First-principles data

compound, symmetry, method, remark, result
LaGaOSe2, Pca2_1, r2SCAN, -, electronic permittivity 6.30; ionic permittivity 9.36; refractive index 2.51; birefringence 0.088; reflectance below the gap 0.185; electronic polarisability 16.8 Å³ per formula unit
PbUO4 (lead uranate), Pbcm, HSE06, -, electronic permittivity 4.94; refractive index 2.22; birefringence 0.053; reflectance below the gap 0.144; electronic polarisability 12.5 Å³ per formula unit
CsHoZnSe3, Cmcm, HSE06, -, electronic permittivity 4.93; refractive index 2.22; birefringence 0.284; reflectance below the gap 0.144; electronic polarisability 23.8 Å³ per formula unit
EuMoO4F, P21/c, HSE06, -, electronic permittivity 3.42; refractive index 1.85; birefringence 0.050; reflectance below the gap 0.089; electronic polarisability 10.9 Å³ per formula unit
Sr2CrWO6, I4/mmm, r2SCAN+U and HSE06, has imaginary modes, electronic permittivity 4.92; refractive index 2.22; birefringence 0.015; reflectance below the gap 0.143; electronic polarisability 16.5 Å³ per formula unit; highest polar longitudinal frequency 836 cm-1
W2MoTe2Se4, P-6m2, r2SCAN and r2SCAN+rVV10, -, electronic permittivity 12.7; ionic permittivity 0.49; refractive index 3.56; birefringence 1.549; reflectance below the gap 0.315; electronic polarisability 39.1 Å³ per formula unit
ZnCr2F12, P-1, r2SCAN+U+rVV10 and HSE06, -, electronic permittivity 2.77; ionic permittivity 3.70; refractive index 1.66; birefringence 0.031; reflectance below the gap 0.062; electronic polarisability 15.6 Å³ per formula unit
P4ON6, Pnnm, r2SCAN, -, electronic permittivity 3.38; ionic permittivity 3.48; refractive index 1.84; birefringence 0.128; reflectance below the gap 0.087; electronic polarisability 15.2 Å³ per formula unit
double perovskite La2CoPtO6, -, r2SCAN+U and HSE06, -, electronic permittivity 5.41; ionic permittivity 13.1; refractive index 2.33; birefringence 0.024; reflectance below the gap 0.159; electronic polarisability 18.0 Å³ per formula unit
BaSi4O9, P321, r2SCAN, -, electronic permittivity 2.86; ionic permittivity 5.70; refractive index 1.69; birefringence 0.037; reflectance below the gap 0.066; electronic polarisability 15.0 Å³ per formula unit
C12H12GdNaO12, C222_1, r2SCAN+rVV10 and HSE06, has imaginary modes, electronic permittivity 2.53; refractive index 1.59; birefringence 0.182; reflectance below the gap 0.052; electronic polarisability 31.1 Å³ per formula unit; highest polar longitudinal frequency 3723 cm-1
V2O3(OH)2, C2/m, r2SCAN+U+rVV10 and HSE06, -, electronic permittivity 4.96; ionic permittivity 31.1; refractive index 2.23; birefringence 0.624; reflectance below the gap 0.145; electronic polarisability 11.6 Å³ per formula unit